Crystal & Symmetry & Functional & Formation energy [eV/atom] \\
\hline
monoclinic VSrI$_4$ & P2/m & r2SCAN+D3(BJ) & -1.58 \\